Computed values

tetragonal As$_2$Cd$_2$CsK in P4mm by PET-OMAD-S (machine-learned potential) => formation energy from the elements -0.41 eV per atom